First-principles data

crystal & case & method & remark & log₁₀ of the net reaction rate per surface site (s⁻¹) at 150 °C, side reactions ignored & log₁₀ of the net reaction rate per surface site (s⁻¹) at 250 °C, side reactions ignored & log₁₀ of the net reaction rate per surface site (s⁻¹) at 350 °C, side reactions ignored \\
\hline
amorphous HfO$_2$ with 6.7×10¹⁴ OH/cm² & reaction O-[C3H9Si]* + Hf(NO3)4 → O-Hf(NO3)3* + [C3H9Si]NO3 at a full inhibitor layer of (dimethylamino)trimethylsilane (bound by SiMe3(NMe2) + H* → SiC3H9* + C2H7N; 2.5 per nm²), less one molecule per cell,, cell footprint 1.19 nm², gas pressure set to 10 Pa & transition-state theory on HSE06-D3(BJ)//r²SCAN+rVV10 & not checked against measurements; one patch of a glass that a learned potential made; with estimated vibrations & -12.4 & -7.6 & -5.9 \\